{"formula": "RbSrBi", "sg": "Pnma", "xc": "r²SCAN+rVV10", "G [GPa]": 10, "modulus of elasticity [GPa]": 27}
{"formula": "CsNa2Au3As2", "sg": "R-3m", "xc": "r²SCAN+rVV10", "G [GPa]": 14.5, "modulus of elasticity [GPa]": 37.9}
{"formula": "ScAuAl", "sg": "P-62c", "xc": "r²SCAN", "G [GPa]": 54.6, "modulus of elasticity [GPa]": 142}
{"formula": "Zn5(ClO4)(NO3)9", "sg": "P1", "xc": "r²SCAN+rVV10", "G [GPa]": 10, "modulus of elasticity [GPa]": 26}